DFT results

## bare Mo(110) surface, Ti atom (bonded to 4 N, and to Mo of the surface) of intact adsorbed Ti(NMe2)4, adsorption density 0.89 nm⁻²
r²SCAN ΔSCF on r²SCAN+rVV10 geometries results
remark: not checked against measurements; less sure for a transition metal in a compound
core-level Ti 2p3/2 binding-energy shift (relative to Ti bonded to 4 N in gaseous Ti(NMe2)4, after adding the adsorbate-free surface's work function): -1.15 eV
initial-state part of the Ti 2p3/2 shift (relative to Ti bonded to 4 N in gaseous Ti(NMe2)4, after adding the adsorbate-free surface's work function): 1.85 eV
final-state (screening) part of the Ti 2p3/2 shift (relative to Ti bonded to 4 N in gaseous Ti(NMe2)4, after adding the adsorbate-free surface's work function): -3.00 eV

## pristine C54 TiSi2(001), surface Ti atom (bonded to 7 Si, and to Ga and C of the adsorbate; level with the adsorbate-free surface's top heavy atom) beside reacted GaMe3 (split into C2H6Ga (on Si and Ti) and CH3 (on Si and Ti)), adsorption density 0.64 nm⁻²
r²SCAN on r²SCAN+rVV10 geometries results
remark: the thin slab distorts; the surface is metastable, as it has a lower form; other products may be lower
Bader effective charge of titanium in the ground state: 1.26 e
atoms-in-molecules (AIM) charge on Ti with the core vacancy present and its charge counted: 0.86 e

## rock-salt AlN doped with 41.7 at.% Sc (cation basis), fully relaxed Al28Sc20N48 supercell, one special quasi-random structure
r²SCAN+rVV10 results
remark: this method missed its lab check
E − Ewz: -33.3 meV per formula unit

## bare Ru(0001) surface, reaction NH2* → NH* + H* (ligand's decomposition on a metal; following NH3 → NH2* + H), cell cross-section 1.01 nm² parallel to the surface
r²SCAN+rVV10 results
ZPVE correction to the activation barrier: -0.16 eV
zero-point energy correction to the reaction energy: -0.15 eV

## NbF4 + NCO⁺ product channel in the gas-phase dissociation of NbF4(NCO)⁺
ωB97M-V//ωB97X-D3(BJ) results
remark: not checked against measurements
ΔE_diss(0 K): 4.67 eV

## Hf5CuSb3 (space group P63/mcm), geometry optimized at the r²SCAN level
PBEsol results
ballistic conductance per unit area across the (0001) plane: 0.482 ×10¹⁵ S/m²
ballistic conductance per unit area across the (10-10) plane: 0.229 ×10¹⁵ S/m²
ballistic conductance per unit area across the (11-20) plane: 0.235 ×10¹⁵ S/m²
ballistic conductance per unit area across the (10-11) plane: 0.413 ×10¹⁵ S/m²

## a-InGaZnO4 (cooling rate 270 K/ps), O atom (bonded to 1 In, 1 Ga and 1 Zn; 3.78 Å from the defect) at interstitial H (charge -1; as a hydroxyl; nearest metals Zn at 2.1 Å, Ga at 2.3 Å, Ga at 2.5 Å, In at 2.9 Å and In at 3.2 Å)
LAK on r²SCAN geometries results
remark: such values missed their lab check; a learned potential made the glass; metals trap two of the electrons, and in HSE06 such forms are almost never as stable as charge +1; includes a lasting rearrangement of the glass
nuclear quadrupole coupling constant C_Q of ¹⁷O: 5.99 MHz

## wurtzite GaN co-doped with Mg (4.17% of cation sites) and Ge (4.17% of cation sites), fully relaxed Ga44Mg2Ge2N48 supercell, one special quasi-random structure
r2SCAN results
remark: the same calculation in r2SCAN+rVV10 missed its lab check
ε∞ perpendicular to c: 5.35
ε∞ parallel to c: 5.50

## amorphous SiBCN with 8% H (modelled as Si28B24N54C8H10), reaction Si-N + NH3 → Si-NH2 + H-N of one molecule with one Si-N bond, at the bond with the lowest transition state found
r²SCAN on r²SCAN+rVV10 geometries results
remark: barely checked against measurements; the glass is a bond-switching model; this glass's gap and easiest reactions may be those of defects; probably about 0.2 eV too low, to judge by coupled cluster on molecules
activation energy relative to the molecule's lowest-energy state next to the bond: 0.64 eV

## alpha-quartz SiO2 (space group P3221), C on O's site next to interstitial K, charge +2, C1 symmetry, local vibrational mode: the only one, in a phonon gap
RPBE at r²SCAN's lattice results
remark: its lab check passed, but had no case like this; may lie within the host's longitudinal optical band
vibrational frequency in the harmonic approximation: 887 cm-1

## initially clean RuAl(110) after adsorption of 1.0 N atoms per nm², simulation cell with a 1.00 nm² cross-section parallel to the surface
r²SCAN+rVV10 results
remark: from a provisional projection; r2SCAN+rVV10's magnetism here may be an artefact
average Ru-Al back-bond ICOHP before surface modification (bonds that stay intact, surface Ru that receives 1 added N): -1.95 eV
average Ru-Al back-bond ICOHP after surface modification (unbroken bonds, surface Ru with 1 added N): -1.62 eV

## wurtzite GaN (space group P63mc), Br_N, q = +2, without phonon-carrier scattering, orientational average
HSE06 (partly with r²SCAN force constants) + T-matrix and Boltzmann transport results
remark: the same calculation in r2SCAN missed its lab check on dopants that give free carriers; the defect's scattering is probably a little low
number density of defects degrading the 300 K lattice thermal conductivity by 10%: 3.9e+18 cm⁻³
number density of defects degrading the 300 K lattice thermal conductivity by 50%: 6.2e+19 cm⁻³

## OCHNCHO* dissociation to OCHNCO* + H* at the (111) surface of copper
harmonic transition-state theory on RPBE//rev-vdW-DF2 results
base-10 logarithm of the forward reaction rate constant in s⁻¹ at 200 °C: -1.2
base-10 logarithm of the forward reaction rate constant in s⁻¹ at 300 °C: 1.4
base-10 logarithm of the forward reaction rate constant in s⁻¹ at 400 °C: 3.2
common logarithm of the rate constant of the back reaction in s⁻¹ per site, at 300 °C and unit coverages: 8.7

## Nb2AlC MAX phase (space group P63/mmc), r2SCAN structure
HSE06 + Boltzmann transport with a constant mean free path results
remark: the same calculation in r2SCAN missed its lab check; so anisotropic that a polycrystal's value can lie far from the mean
Hall carrier density at 295 K from the absolute value of the average Hall coefficient: 2.26 ×10²² cm⁻³
μ_Hall/ℓ (T = 295 K, MFP ℓ in nm): 2.06 cm² V⁻¹ s⁻¹

## Al-terminated θ-CuAl2(110) with 8.0 N atoms per nm², deposited at random and annealed, mean of 2 samples, cut with its top layer 1.35 Å above the next (Al) layer, termination variant 1, 163 Å² surface cell
PBEsol + Boltzmann transport results
remark: the same calculation in r2SCAN missed its lab check on pure metals
diffuse scattering fraction 1 - p (0 for specular scattering): 0.923
excess resistivity × film thickness per surface, thick-film limit, mean over current directions: 11.53 μΩ cm nm
thickness-normalized surface resistivity contribution, Δρ·t per surface, thick film, [001] current direction: 10.79 μΩ cm nm
thickness-normalized surface resistivity contribution, Δρ·t per surface, thick film, [1-10] current direction: 12.26 μΩ cm nm

## amorphous In-Zn oxide (In:Zn = 1:3), Zn atom (bonded to 4 O; 3.51 Å from the defect) at an O vacancy (charge 0; the missing O was bonded to 1 In and 3 Zn; nearest metals Zn at 1.7 Å, In at 1.9 Å, Zn at 2.1 Å, Zn at 2.4 Å and Zn at 3.2 Å)
HSE06 on r²SCAN geometries results
remark: such values missed their lab check; a learned potential made the glass; it may ionize in a larger cell; the sign means little, as η is near 1
⁶⁷Zn quadrupole coupling constant (C_Q): 18.4 MHz

## AlH(CH3)2 + N2H4 → Al(NH2NH)(CH3)2 + H2 (gas-phase protonolysis)
transition-state theory with Eckart tunneling on PW6B95-D3(BJ)//ωB97X-D3(BJ) results
remark: the same calculation in ωB97M-V missed its lab check on rates
log₁₀[k∞(100 °C)/(cm³ molec⁻¹ s⁻¹)]: -14.7
log₁₀[k∞(200 °C)/(cm³ molec⁻¹ s⁻¹)]: -14.6
log₁₀[k∞(300 °C)/(cm³ molec⁻¹ s⁻¹)]: -14.4
log₁₀[k∞(400 °C)/(cm³ molec⁻¹ s⁻¹)]: -14.3

## diamond cubic Si (space group Fd-3m), Ge on Si's site next to N on Si's site, charge 0, spin 1/2, about C3v symmetry, nucleus: Si with 4 Si at 2.35 to 2.36 Å, 5.86 Å from the atom with the most spin, mean of 3 alike
DD-PBE0 on HSE06 geometries results
remark: sensitive to the k-mesh; the isotropic part lacks core polarization
²⁹Si Fermi contact term: -19.5 MHz
²⁹Si dipolar hyperfine coupling T (A∥ = a_iso + 2T): -2.07 MHz

## MoSi2 (space group I4/mmm), Li diffusion by exchange with a vacancy, substituting for Si, as a complex with a vacant Si site
PBEsol on r²SCAN geometries results
remark: not checked against measurements; activation energies built on it missed their lab check
activation energy for migration within the (001) plane: 0.43 eV
upper bound on the barrier to 3D long-range migration, Em: 1.82 eV
energy of the highest solute–vacancy exchange transition state above the lowest-energy solute–vacancy pair: 0.09 eV

## gas-phase reaction Fe(acac)3 + NH3 → Fe(NH2)(acac)2 + Hacac, acac: acetylacetonato
r²SCAN-D4//PBE0-D3(BJ) results
remark: not checked against measurements; the saddle lies below the separated products; a ground state's spin is unsure; a lower saddle may have been missed; the barrier from the reactants' complex may be much higher
enthalpy of activation at 298 K (one step, relative to separated reactants): 68.5 kJ/mol

## one Ni atom on free-standing monolayer graphene with a single C vacancy at 6% biaxial stretching
r²SCAN+rVV10 results
remark: not checked against measurements; the saddle is unconfirmed; assumes that the spin changes freely; leaving the opening costs more
activation energy for penetration of the sheet from the site where it lands: 0.51 eV

## the gas-phase reaction SnH3(NMe2) → SnH2(NMe2) + H
PBE0-D3(BJ) results
DH_298 (bond dissociation enthalpy): 280.3 kJ/mol
entropy change of the reaction at 298 K and 1 bar: 116 J/(mol K)

## In-Ga-Zn oxide (amorphous, 1:2:1 metal atomic ratio), nearest metal to an H on metal at interstitial H (charge -1)
LAK ΔSCF on r²SCAN geometries results
remark: not checked against measurements; a learned potential made the glass; most sites include a lasting rearrangement of the glass; most sites probably have a lower form
1σ scatter in ΔEB(Ga 2p) over 5 sites where the atom is Ga: 0.32 eV
1σ scatter in ΔEB(Zn 2p) over 8 sites where the atom is Zn: 0.26 eV

## F_Se + V_Se pair on opposite faces of a free-standing 2H-WSe2 monolayer
HSE06 results
remark: a lower bound, as the guest's own compounds aren't counted; not checked against measurements
E^f(q = 0) at the W-rich limit, F chemical potential set by gaseous F2: 0.54 eV
E^f(q = 0) at the Se-rich limit, F chemical potential set by gaseous F2: 2.48 eV

## lone Ni ad-atom on Co(0001)
RPBE results
remark: the same calculation in r2SCAN+rVV10 missed its lab check on barriers
Ea for hopping along the fast-diffusion direction: 0.142 eV

## gaseous Fe(PF3)3, name: tris(trifluorophosphine)iron
ωB97M-V//ωB97X-D3(BJ) results
multiplicity of the electronic ground state: 3

## Ga(NMe2)3 adsorbed on hydroxylated α-Al2O3(0001), with 15.3 bridging OH per nm², molecularly adsorbed at 0.73 per nm²
ωB97M-V//r²SCAN+rVV10 results
remark: not checked against measurements; counts from the monomer, though the vapour can be largely dimers
binding energy to the surface (negative if bound): -1.59 eV

## beta-Ga2O3 (space group C2/m), C_i, spin magnetic moments of 1 and 0 μB in charge states +3 and +2, respectively, metastable in charge state +2
r²SCAN + one-dimensional multiphonon theory with HSE06 coupling results
remark: one charge is never the lowest (negative U); one vibration describes it poorly; from an extrapolated curve; near or past the s-wave limit, so it only shows fast capture; such values missed their lab check badly, and real capture can be far faster
direct multiphonon electron capture cross-section at 300 K, charge state +3: 7.7e-12 cm²

## the gas-phase dissociative ionization e⁻ + Ru(CO)3(tBu-dad) → Ru(CO)2(tBu-dad) + CO⁺ + 2 e⁻, tBu-dad: 1,4-di-tert-butyl-1,4-diazabutadiene
r²SCAN-D4//ωB97X-D3(BJ) results
remark: not checked against measurements; a ground state's spin is unsure
thermodynamic energy threshold E_thr at 0 K: 15.66 eV

## (La,Ge):Hf0.5Zr0.5O2, tetragonal P42/nmc, 12.5% La plus 6.25% Ge cation-site substitution with compensating vacancies on 3.12% of O sites, fully relaxed Hf13Zr13La4Ge2O62 supercell, one special quasi-random structure
r²SCAN+rVV10 results
remark: this method missed its lab check; the tetragonal cell is distorted, and is tetragonal only on average; linear only in small fields; the atoms moved further after the cell was relaxed, which leaves some stress
εr^S (static, mean): 27.3
smallest principal static relative permittivity, strain-clamped: 23.1
intermediate principal component of the static permittivity tensor (clamped): 25.4
largest eigenvalue of the static dielectric tensor at fixed strain: 33.3

## a free-standing (001) film of 6 cation layers cut from monoclinic (P21/c) HfO2, 2×1 cell, bare
one-shot HSE06 on r²SCAN+rVV10 orbitals and geometries results
remark: not checked against measurements; the k-mesh can miss a band edge
ionisation energy (mean of both faces): 8.17 eV
depth of the conduction band minimum below the vacuum level, averaged over both faces: 2.78 eV
theoretical band gap (counting any surface states): 5.39 eV

## a single Pt adatom on bare InP(110)
rev-vdW-DF2 results
remark: the same calculation in r2SCAN+rVV10 missed its lab check on barriers; the adatom is metastable, as it's lower once it enters or rearranges the surface; it may sink or react before it hops
Ea for hopping along the fast-diffusion direction: 0.652 eV
second-lowest directional hopping barrier for surface diffusion: 1.132 eV